[DFT (r2SCAN)] wurtzite BeO (P63mc), B_{Be}-B_{Be} associate, in the q = -2 charge state (remark: such values missed their lab check): initial-state shift in O 1s core-electron binding energy (ΔCEBE) from its perfect-crystal value, for a single atom 1.5 Å from the defect center = -2.01 eV, initial-state shift in O 1s core-electron binding energy (ΔCEBE) from its perfect-crystal value, for a single atom 1.7 Å from the defect center = -0.38 eV, initial-state ΔEB(O 1s), defective minus perfect crystal, for a single atom 2.4 Å from the defect centre (lower signed value of 2 site types there) = -2.70 eV, O 1s BE shift vs. defect-free bulk in the initial-state approximation (single atom 2.4 Å from the defect centre, higher-valued of 2 environments at this distance) = -0.51 eV, initial-state ΔEB(O 1s), defective minus perfect crystal, for a single atom 2.7 Å from the defect centre (lower signed value of 2 site types there) = -2.90 eV, O 1s BE shift vs. defect-free bulk in the initial-state approximation (single atom 2.7 Å from the defect centre, higher-valued of 2 environments at this distance) = 0.09 eV
[DFT (r2SCAN)] m-HfO2, S_{O}-Al_{Hf} associate, +3 charge state, on the oxygen site with 3 hafnium neighbors between 2.04 and 2.14 Å (remark: such values missed their lab check): initial-state shift in O 1s core-electron binding energy (ΔCEBE) from its perfect-crystal value, for a single atom 3.2 Å from the defect center = 0.72 eV, initial-state shift in O 1s core-electron binding energy (ΔCEBE) from its perfect-crystal value, for a single atom 3.3 Å from the defect center = 0.78 eV, initial-state shift in O 1s core-electron binding energy (ΔCEBE) from its perfect-crystal value, for a single atom 3.4 Å from the defect center = 0.68 eV, initial-state shift in O 1s core-electron binding energy (ΔCEBE) from its perfect-crystal value, for a single atom 3.5 Å from the defect center = 0.97 eV, initial-state shift in O 1s core-electron binding energy (ΔCEBE) from its perfect-crystal value, for a single atom 3.8 Å from the defect center = 1.07 eV, initial-state shift in O 1s core-electron binding energy (ΔCEBE) from its perfect-crystal value, for a single atom 5.6 Å from the defect center = 0.88 eV
[DFT (r2SCAN)] tetragonal SrTiO3 (I4/mcm), Nb on Ti's site, charge +1 (remark: such values missed their lab check): O 1s core-electron binding energy shift ΔCEBE referenced to defect-free bulk (initial-state model, mean of 6 atoms at a distance of 2.0 Å from the defect centre) = 0.24 eV, O 1s core-electron binding energy shift ΔCEBE referenced to defect-free bulk (initial-state model, mean of 2 atoms at a distance of 4.3 Å from the defect centre) = 0.05 eV
[DFT (r2SCAN)] alpha-quartz SiO2 (P3221), Mg on Si's site next to interstitial Cu, charge -1 (remark: such values missed their lab check): initial-state shift in O 1s core-electron binding energy (ΔCEBE) from its perfect-crystal value, for a single atom 3.3 Å from the defect center = 0.49 eV, initial-state shift in Si 2p core-electron binding energy (ΔCEBE) from its perfect-crystal value, for a single atom 3.5 Å from the defect center = -1.80 eV, initial-state shift in O 1s core-electron binding energy (ΔCEBE) from its perfect-crystal value, for a single atom 3.5 Å from the defect center = -0.16 eV, initial-state shift in O 1s core-electron binding energy (ΔCEBE) from its perfect-crystal value, for a single atom 3.7 Å from the defect center = -0.85 eV, initial-state shift in Si 2p core-electron binding energy (ΔCEBE) from its perfect-crystal value, for a single atom 3.8 Å from the defect center = -1.83 eV, initial-state shift in Si 2p core-electron binding energy (ΔCEBE) from its perfect-crystal value, for a single atom 4.1 Å from the defect center = -0.20 eV
[DFT (r2SCAN)] cubic Y2O3 (Ia-3), V_{O}-Zr_{Y} associate, +1 charge state, on the yttrium site with 6 oxygen neighbors between 2.25 and 2.33 Å (remark: such values missed their lab check): initial-state ΔEB(O 1s), defective minus perfect crystal, for a single atom 3.6 Å from the defect centre (lower signed value of 2 site types there) = 0.24 eV, O 1s BE shift vs. defect-free bulk in the initial-state approximation (single atom 3.6 Å from the defect centre, higher-valued of 2 environments at this distance) = 0.30 eV, initial-state shift in O 1s core-electron binding energy (ΔCEBE) from its perfect-crystal value, for a single atom 3.8 Å from the defect center = 0.26 eV, initial-state shift in O 1s core-electron binding energy (ΔCEBE) from its perfect-crystal value, for a single atom 4.5 Å from the defect center = 0.24 eV, initial-state shift in O 1s core-electron binding energy (ΔCEBE) from its perfect-crystal value, for a single atom 4.6 Å from the defect center = 0.20 eV
[DFT (r2SCAN)] rutile TiO2 (P42/mnm), Rh on Ti's site, charge -1 (remark: such values missed their lab check): O 1s core-electron binding energy shift ΔCEBE referenced to defect-free bulk (initial-state model, mean of 6 atoms at a distance of 2.0 Å from the defect centre) = 0.26 eV, O 1s core-electron binding energy shift ΔCEBE referenced to defect-free bulk (initial-state model, mean of 4 atoms at a distance of 3.5 Å from the defect centre) = 0.03 eV, initial-state shift in O 1s core-electron binding energy (ΔCEBE) from its perfect-crystal value, for a single atom 3.6 Å from the defect center = 0.02 eV
[DFT (r2SCAN)] MgO (Fm-3m), B on Mg's site next to N on O's site, charge 0 (remark: such values missed their lab check): O 1s core-electron binding energy shift ΔCEBE referenced to defect-free bulk (initial-state model, mean of 2 atoms at a distance of 1.9 Å from the defect centre) = 1.40 eV, initial-state shift in O 1s core-electron binding energy (ΔCEBE) from its perfect-crystal value, for a single atom 2.7 Å from the defect center = -0.01 eV, O 1s core-electron binding energy shift ΔCEBE referenced to defect-free bulk (initial-state model, mean of 2 atoms at a distance of 2.9 Å from the defect centre) = -0.90 eV, O 1s core-electron binding energy shift ΔCEBE referenced to defect-free bulk (initial-state model, mean of 2 atoms at a distance of 3.1 Å from the defect centre) = -0.02 eV, initial-state shift in O 1s core-electron binding energy (ΔCEBE) from its perfect-crystal value, for a single atom 3.5 Å from the defect center = -0.81 eV
[DFT (r2SCAN)] monoclinic ZrO2 (P21/c), Be_{Zr} defect, in the q = 0 charge state (remark: such values missed their lab check; metastable, as the same atoms form a lower defect): initial-state shift in O 1s core-electron binding energy (ΔCEBE) from its perfect-crystal value, for a single atom 1.7 Å from the defect center = -0.09 eV, initial-state ΔEB(O 1s), defective minus perfect crystal, for a single atom 1.8 Å from the defect centre (lower signed value of 2 site types there) = -0.15 eV, O 1s BE shift vs. defect-free bulk in the initial-state approximation (single atom 1.8 Å from the defect centre, higher-valued of 2 environments at this distance) = 0.04 eV, initial-state shift in O 1s core-electron binding energy (ΔCEBE) from its perfect-crystal value, for a single atom 2.3 Å from the defect center = 1.45 eV, initial-state shift in O 1s core-electron binding energy (ΔCEBE) from its perfect-crystal value, for a single atom 2.4 Å from the defect center = 1.96 eV, initial-state shift in O 1s core-electron binding energy (ΔCEBE) from its perfect-crystal value, for a single atom 2.7 Å from the defect center = -0.55 eV